Crystal  Space group  System  Functional  Remark  Result
rhombohedral Pu3URb4S8  R-3m, No. 166  -  r2SCAN+rVV10  -  mean Bader charge (Rb) 0.79 e; mean Bader charge (U) 1.99 e; mean Bader charge (Pu) 1.79 e; mean Bader charge (S) -1.32 e
orthorhombic AuPd14Ge  Amm2, No. 38  197Au Mössbauer resonance  r2SCAN meta-GGA  -  quadrupole splitting (Au) 1.48 mm/s; field gradient Vzz (Au) 13.9 ×10²¹ V/m²; field gradient's asymmetry (Au) 0.17
orthorhombic AuPd2  Immm, No. 71  -  r2SCAN meta-GGA  -  field gradient Vzz (Au) -1.13 ×10²¹ V/m²; field gradient's asymmetry (Au) 0.79
monoclinic TlAu2Cs2  C2/c, No. 15  -  r2SCAN meta-GGA  -  field gradient Vzz (Au) 18.9 ×10²¹ V/m²; field gradient's asymmetry (Au) 0.42
orthorhombic Sn3AuY2  Fmmm, No. 69  197Au Mössbauer resonance  r2SCAN meta-GGA  -  quadrupole splitting (Au) 1.02 mm/s; field gradient Vzz (Au) 8.45 ×10²¹ V/m²; field gradient's asymmetry (Au) 0.92
P-4m2 AlInAs2(001) [zincblende (100)] on I-42d MgGeP2(001)  -  -  r2SCAN+rVV10  not checked against measurements  conduction offset (film less substrate) -0.09 eV
monoclinic C6H6AgBF4N4  Pc, No. 7  hole transport  HSE06 + SOC  -  Seebeck coefficient at 300 K (doping 1e+21 per cm³) 53 μV/K
tetragonal PdIr2Ti  P4/mmm, No. 123  -  r2SCAN meta-GGA  -  quadrupole coupling size (Ir) 168 MHz; highest NQR line (Ir) 86.5 MHz